First-principles data

[DFT-PBEsol] ZrSnS2Te2, free-standing 2D crystal: density of states within about 0.4 eV of the Fermi level = 0.294 states/eV per atom